First-principles data

a 6-atom Au cluster on Ru(0001), unreacted with the surface by r2SCAN+rVV10 (remark: this method missed its lab check; a larger cell may hold a lower, longer shape; the program warned about an electronic state) -> energy of the heaped or upright form less the flat-lying form 0.48 eV
a 2-atom Pt cluster on Cu(111), unreacted with the surface by r2SCAN+rVV10 (remark: this method missed its lab check) -> energy of the heaped or upright form less the flat-lying form 2.73 eV
Cu ad-cluster of 4 atoms on Ir(111), unreacted with the surface by PBEsol (remark: the same calculation in r2SCAN+rVV10 missed its lab check) -> energy of the heaped or upright form less the flat-lying form 0.82 eV
Cu5 cluster on a (101)-oriented α-cristobalite SiO$_2$ substrate with NH$_2$ at an areal density of 4.9 nm⁻², unreacted with the surface by rev-vdW-DF2 (remark: the same calculation in r2SCAN+rVV10 missed its lab check; may include a change of the surface itself; the surface is metastable, as it has a lower form; the flat form isn't level) -> energy of the heaped or upright form less the flat-lying form -0.23 eV
a 2-atom Ti cluster on graphene, unreacted with the surface by rev-vdW-DF2 (remark: the same calculation in r2SCAN+rVV10 missed its lab check) -> energy of the heaped or upright form less the flat-lying form 1.32 eV
cluster of 4 tungsten atoms on the (0001) face of α-Al$_2$O$_3$ fluorinated with 15.3 bridging fluorine atoms per square nanometer, unreacted with the surface by r2SCAN+rVV10 (remark: this method missed its lab check; the flat form isn't level) -> energy of the heaped or upright form less the flat-lying form -0.30 eV
5-atom nickel cluster supported on monolayer HfS$_2$ in the 1T phase, unreacted with the surface by rev-vdW-DF2 (remark: the same calculation in r2SCAN+rVV10 missed its lab check; rests on an intact structure that is metastable against reacting with the surface) -> energy of the heaped or upright form less the flat-lying form 1.93 eV
4-atom Ta cluster on TiN(111) capped by 1 ML O occupying the N sites of the following layer, unreacted with the surface by r2SCAN+rVV10 (remark: this method missed its lab check; a much lower form may have been missed; a larger cell may hold a lower, longer shape; rests on an intact structure that is metastable against reacting with the surface; an idealized termination; the flat form isn't level) -> energy of the heaped or upright form less the flat-lying form -0.44 eV
5-atom Au cluster on a θ-TaN(0001) slab whose next N plane is replaced entirely by NH, unreacted with the surface by PBEsol (remark: the same calculation in r2SCAN+rVV10 missed its lab check; a larger cell may hold a lower, longer shape; an idealized termination) -> energy of the heaped or upright form less the flat-lying form 0.32 eV
6-atom Pt nanocluster on the CH$_3$-capped Si(111) surface, one CH$_3$ per top Si atom, unreacted with the surface by r2SCAN+rVV10 (remark: this method missed its lab check; may include a change of the surface itself; a larger cell may hold a lower, longer shape; rests on an intact structure that is metastable against reacting with the surface) -> energy of the heaped or upright form less the flat-lying form -0.50 eV
2-atom molybdenum cluster supported on monolayer PtSe$_2$ in the 1T phase, unreacted with the surface by PBEsol (remark: the same calculation in r2SCAN+rVV10 missed its lab check; rests on an intact structure that is metastable against reacting with the surface) -> energy of the heaped or upright form less the flat-lying form 0.54 eV
Ru ad-cluster of 6 atoms on Pt(111), unreacted with the surface by RPBE (remark: the same calculation in r2SCAN+rVV10 missed its lab check; its magnetic state differs between methods) -> energy of the heaped or upright form less the flat-lying form 0.48 eV
a 4-atom Ta cluster on a free monolayer of MoS2, with one top S in 16 missing, unreacted with the surface by HSE06+D3(BJ)//r2SCAN+rVV10 (remark: the same calculation in r2SCAN+rVV10 missed its lab check; rests on an intact structure that is metastable against reacting with the surface; the flat form isn't level) -> energy of the heaped or upright form less the flat-lying form 1.14 eV
Ir_6 cluster on 1L-MoTe$_2$, unreacted with the surface by PBEsol (remark: the same calculation in r2SCAN+rVV10 missed its lab check; rests on an intact structure that is metastable against reacting with the surface; the flat form isn't level) -> energy of the heaped or upright form less the flat-lying form -1.17 eV
a 2-atom Bi cluster on bare monoclinic HfO2(-111), unreacted with the surface by PBEsol (remark: the same calculation in r2SCAN+rVV10 missed its lab check) -> energy of the heaped or upright form less the flat-lying form 0.71 eV
Cu_6 cluster on 1L-WS$_2$, unreacted with the surface by HSE06+D3(BJ)//r2SCAN+rVV10 (remark: the same calculation in r2SCAN+rVV10 missed its lab check; the flat form isn't level) -> energy of the heaped or upright form less the flat-lying form -0.17 eV